NbTiSb [I4/mmm] was studied in r2SCAN meta-GGA, where its magnitude of m_s(Ti) with SOC equals 0.60 μ_B.
Within r2SCAN meta-GGA, Yb₂SiO₇C [P1̄] is found to have an electron DOS mass m_de of 31 mₑ, a 300 K effective density of conduction-band states N_C of 4.4e+21 cm^-3, an energy offset of the next same-spin conduction band of 0.00 eV, a m_h* of 13 mₑ, a m*_DOS,h of 8.6 mₑ and an effective valence band density of states (300 K) of 6.3e+20 cm^-3.
Within r2SCAN+rVV10, C₁₆H₁₃BrO [P1̄] is found to have an energy separation between the two highest valence bands of 0.00 eV.
CuRhS2 [P21/m] was studied in r2SCAN meta-GGA, where its principal component of the electric field gradient at the copper site equals -9.64 ×10²¹ V/m², its η_Q(Cu) equals 0.11, its Cu quadrupolar coupling constant C_Q (absolute value) equals 51.3 MHz, its highest Cu NQR frequency equals 25.7 MHz, its principal component of the electric field gradient at the rhodium site equals 4.85 ×10²¹ V/m² and its η_Q(Rh) equals 0.06.